Simulation summary

Q: What does r²SCAN on r²SCAN+rVV10 geometries give for one HF molecule in organosilicate glass (SiCOH) with two methyl groups to three Si (modelled as Si27C18O45H54) (at one cell's bottleneck, centred 1.94 Å from the nearest atom of the undisturbed glass, closest contact H to O 2.08 Å) (remark: not checked against measurements; the glass is a bond-switching model; one of the path's saddles is unconfirmed, so the barrier may be too low; a lower path may be missing)?
A: The activation energy of permeability (peak of the lowest-barrier path across the glass, gas-phase reference) is -0.08 eV and the overall diffusion barrier along the optimal minimum-energy path (MEP) through the glass, referenced to the lowest-energy site is 0.38 eV.

Q: What does rev-vdW-DF2 on r²SCAN+rVV10 geometries give for one Cl2 molecule in densified amorphous SiO$_2$ network (single-cell bottleneck in a ring containing 8 silicon and 8 oxygen atoms, center-to-nearest-atom distance 2.12 Å in the pristine glass, closest approach 2.65 Å between Cl and O) (remark: not checked against measurements; the glass is a bond-switching model; for the intact gas, which may also react with the glass; a lower path may be missing)?
A: The activation energy of permeability (peak of the lowest-barrier path across the glass, gas-phase reference) is 3.55 eV and the overall diffusion barrier along the optimal minimum-energy path (MEP) through the glass, referenced to the lowest-energy site is 3.13 eV.

Q: What does r²SCAN+rVV10 give for one Kr atom in hydrogenated amorphous carbon (a-C:H) with 36% H (modelled as C96H54) (at one cell's bottleneck, in a ring of 21 C atoms, centred 1.72 Å from the nearest atom of the undisturbed glass, closest contact Kr to H 2.11 Å) (remark: not checked against measurements; the glass is a bond-switching model)?
A: The activation energy of permeability (peak of the lowest-barrier path across the glass, gas-phase reference) is 2.85 eV, the overall diffusion barrier along the optimal minimum-energy path (MEP) through the glass, referenced to the lowest-energy site is 2.31 eV and the ZPE-corrected minus uncorrected permeation barrier is 0.02 eV.

Task: estimate the rev-vdW-DF2 on r²SCAN+rVV10 geometries result for one Kr atom in SiCO glass without hydrogen (carbon content 9 at.%, represented by Si$_{42}$C$_{10}$O$_{64}$) (single-cell bottleneck in a ring containing 7 silicon and 7 oxygen atoms, center-to-nearest-atom distance 2.28 Å in the pristine glass, closest approach 2.65 Å between Kr and O) (remark: not checked against measurements; the glass is a bond-switching model).
Answer: activation energy of permeability (peak of the lowest-barrier path across the glass, gas-phase reference) 1.64 eV and overall diffusion barrier along the optimal minimum-energy path (MEP) through the glass, referenced to the lowest-energy site 1.97 eV

Task: estimate the r²SCAN+rVV10 result for one Ar atom in vitreous Al$_2$SiO$_5$ (diffusion bottleneck of a single cell, in an Al3Si3O6 ring, centered 1.62 Å from the closest atom of the guest-free glass, closest contact d(Ar–O) = 2.43 Å) (remark: not checked against measurements; a learned potential made the glass; bonds of the glass change).
Answer: activation energy of permeability (peak of the lowest-barrier path across the glass, gas-phase reference) 2.92 eV, overall diffusion barrier along the optimal minimum-energy path (MEP) through the glass, referenced to the lowest-energy site 3.15 eV and ZPE-corrected minus uncorrected permeation barrier 0.04 eV

Task: estimate the r²SCAN on r²SCAN+rVV10 geometries result for one triplet O2 molecule in OSG (SiCOH) with a Si-CH$_2$-Si to Si-O-Si ratio of 1:3 (Si$_{32}$C$_{16}$O$_{48}$H$_{32}$ cell) (bottleneck of a single cell, ring of 7 Si + 1 C + 6 O, center 2.02 Å from nearest unperturbed host atom, min. contact O–H 2.19 Å) (remark: not checked against measurements; the glass is a bond-switching model; the search can miss sites where the gas takes an electron or reacts).
Answer: activation energy of permeability (peak of the lowest-barrier path across the glass, gas-phase reference) 1.00 eV and overall diffusion barrier along the optimal minimum-energy path (MEP) through the glass, referenced to the lowest-energy site 1.10 eV

Q: What does r²SCAN+rVV10 give for one Kr atom in borophosphosilicate glass (BPSG) with 3 B and 2 P atoms per 14 Si atoms (Si$_{28}$B$_6$P$_4$O$_{75}$ cell) (diffusion bottleneck of a single cell, in an Si5P2O7 ring, centered 0.89 Å from the closest atom of the guest-free glass, closest contact d(Kr–O) = 2.79 Å) (remark: not checked against measurements; the glass is a bond-switching model; bonds of the glass change; counted from a lower form of the glass)?
A: The activation energy of permeability (peak of the lowest-barrier path across the glass, gas-phase reference) is 1.10 eV, the overall diffusion barrier along the optimal minimum-energy path (MEP) through the glass, referenced to the lowest-energy site is 1.33 eV and the ZPE-corrected minus uncorrected permeation barrier is 0.02 eV.

Q: What does rev-vdW-DF2 on r²SCAN+rVV10 geometries give for one HF molecule in hydrogenated amorphous silicon carbonitride (SiCN:H) with 39% H (modelled as Si36N22C28H54) (at one cell's bottleneck, centred 2.02 Å from the nearest atom of the undisturbed glass, closest contact H to H 1.86 Å) (remark: not checked against measurements; the glass is a bond-switching model; for the intact gas, which may also react with the glass; a lower path may be missing)?
A: The activation energy of permeability (peak of the lowest-barrier path across the glass, gas-phase reference) is -0.11 eV and the overall diffusion barrier along the optimal minimum-energy path (MEP) through the glass, referenced to the lowest-energy site is 0.56 eV.

Q: What does r²SCAN+rVV10 give for one Ar atom in amorphous Si$_{36}$O$_{75}$H$_6$ cell representing SiO$_2$ with one OH per six silicon atoms (bottleneck site of one supercell, within a ring formed by 11 Si and 11 O atoms, centred 1.51 Å from the closest atom of the undistorted network, shortest contact Ar···H = 2.49 Å) (remark: not checked against measurements; the glass is a bond-switching model)?
A: The activation energy of permeability (peak of the lowest-barrier path across the glass, gas-phase reference) is 1.37 eV, the overall diffusion barrier along the optimal minimum-energy path (MEP) through the glass, referenced to the lowest-energy site is 1.62 eV and the ZPE-corrected minus uncorrected permeation barrier is 0.02 eV.

Q: What does rev-vdW-DF2 on r²SCAN+rVV10 geometries give for one Ne atom in amorphous carbon-doped silicon oxide (SiCOH) with a methyl/Si molar ratio of one third (represented by Si$_{30}$C$_{10}$O$_{55}$H$_{30}$) (at the migration bottleneck of one glass model, centred 2.05 Å from the nearest atom before gas insertion, tightest contact 2.22 Å from guest Ne to host H) (remark: not checked against measurements; the glass is a bond-switching model)?
A: The activation energy of permeability (peak of the lowest-barrier path across the glass, gas-phase reference) is 0.04 eV and the overall diffusion barrier along the optimal minimum-energy path (MEP) through the glass, referenced to the lowest-energy site is 0.10 eV.

Task: estimate the PBE0-D3(BJ) on r²SCAN+rVV10 geometries result for one CO molecule in phosphosilicate glass with one P to eight Si (modelled as Si32P4O74) (remark: not checked against measurements; the glass is a bond-switching model; in some cells what the saddle joins is unconfirmed, or the top is approximate, as no saddle converged).
Answer: activation energy for permeation, from the gas phase to the top of the easiest path through the glass (median of 5 cells) 0.78 eV and 5-cell median of the bottleneck energy on the easiest diffusion path through the glass, relative to the most stable site 1.10 eV

Task: estimate the PBE0-D3(BJ) on r²SCAN+rVV10 geometries result for one HF molecule in amorphous SiOCN network in which 11% of the atoms are hydrogen (simulation cell Si$_{40}$O$_{40}$N$_{18}$C$_{10}$H$_{14}$) (at one cell's bottleneck, in a ring of 12 Si, 1 C, 5 N and 6 O atoms, centred 2.33 Å from the nearest atom of the undisturbed glass, closest contact H to H 1.78 Å) (remark: not checked against measurements; the glass is a bond-switching model; for the intact gas, which may also react with the glass; one of the path's saddles is unconfirmed, so the barrier may be too low).
Answer: activation energy of permeability (peak of the lowest-barrier path across the glass, gas-phase reference) -0.12 eV and overall diffusion barrier along the optimal minimum-energy path (MEP) through the glass, referenced to the lowest-energy site 0.66 eV

Q: What does rev-vdW-DF2 on r²SCAN+rVV10 geometries give for one CO molecule in vitreous Si$_4$O$_5$N$_2$ (diffusion bottleneck of a single cell, in an Si6N1O5 ring, centered 1.98 Å from the closest atom of the guest-free glass, closest contact d(C–O) = 2.39 Å) (remark: not checked against measurements; a learned potential made the glass; for the intact gas, which may also react with the glass)?
A: The activation energy of permeability (peak of the lowest-barrier path across the glass, gas-phase reference) is 1.60 eV.

Q: What does r²SCAN on r²SCAN+rVV10 geometries give for one Ne atom in vitreous ZrO$_2$ (at the migration bottleneck of one glass model, centred 1.49 Å from the nearest atom before gas insertion, tightest contact 2.19 Å from guest Ne to host O) (remark: not checked against measurements; a learned potential made the glass; bonds of the glass change)?
A: The activation energy of permeability (peak of the lowest-barrier path across the glass, gas-phase reference) is 3.28 eV and the overall diffusion barrier along the optimal minimum-energy path (MEP) through the glass, referenced to the lowest-energy site is 2.90 eV.

Q: What does r²SCAN+rVV10 give for one Ar atom in fluorosilicate glass (SiOF) with 7% F (modelled as Si36F8O68) (remark: not checked against measurements; the glass is a bond-switching model)?
A: The activation energy for permeation, from the gas phase to the top of the easiest path through the glass (median of 5 cells) is 0.64 eV, the activation energy for permeation with ZPE correction (peak of the most favourable route through the glass, measured from the free gas, median across 5 cells) is 0.66 eV, the 5-cell median of the bottleneck energy on the easiest diffusion path through the glass, relative to the most stable site is 0.90 eV and the zero-point-corrected migration barrier (maximum along the most favorable pathway through the glass, referenced to the deepest site, median of 5 simulation cells) is 0.91 eV.

Q: What does r²SCAN+rVV10 give for one Ar atom in amorphous SiBCN network in which 8% of the atoms are hydrogen (simulation cell Si$_{28}$B$_{24}$N$_{54}$C$_8$H$_{10}$) (bottleneck in one cell, ring of 5 Si + 4 B + 1 C + 8 N, center 1.71 Å from the closest atom of the pristine glass, closest contact d(Ar–H) = 1.91 Å) (remark: not checked against measurements; the glass is a bond-switching model)?
A: The activation energy of permeability (peak of the lowest-barrier path across the glass, gas-phase reference) is 0.67 eV, the overall diffusion barrier along the optimal minimum-energy path (MEP) through the glass, referenced to the lowest-energy site is 0.98 eV and the ZPE-corrected minus uncorrected permeation barrier is 0.02 eV.